With MS2, we obtain for CaPd7 in Fm-3m (remark: the magnetic order is undecided) a net spin moment of 0.2 μB per atom.

Calculations on K2LiSb in Cmcm, No. 63 with r2SCAN+rVV10 yield a net spin moment of 0.0 μB per atom.

With r2SCAN+U, we obtain for Li2MnB5O10 in P21/c, No. 14 (remark: the magnetic order is undecided) a net spin moment of 0.0 μB per atom.

Calculations on ZrNb3C4 in R-3m with r2SCAN meta-GGA yield a net spin moment of 0.0 μB per atom.

Calculations on LiCd2InTe4 in I-42m, No. 121 with r2SCAN+rVV10 yield a net spin moment of 0.0 μB per atom.

With r2SCAN meta-GGA, we obtain for CuCd2GaTe4 in I-42m a net spin moment of 0.0 μB per atom.

Calculations on Sr2ZnTeO6 in I4/m with r2SCAN meta-GGA yield a net spin moment of 0.0 μB per atom.

With r2SCAN meta-GGA, we obtain for Ca2Al3Si in R-3m, No. 166 a net spin moment of 0.0 μB per atom.

Calculations on Ti5S2 in C2/c, No. 15 with r2SCAN meta-GGA yield a net spin moment of 0.0 μB per atom.

Calculations on Na6TeO6 (sodium orthotellurate) in R-3, No. 148 with r2SCAN meta-GGA yield a net spin moment of 0.0 μB per atom.

Calculations on Cs2Mo3O10 in C2/c with r2SCAN+U yield a net spin moment of 0.0 μB per atom.

Calculations on LiMgPO4 (lithium magnesium orthophosphate) in Pnma, No. 62 with r2SCAN meta-GGA yield a net spin moment of 0.0 μB per atom.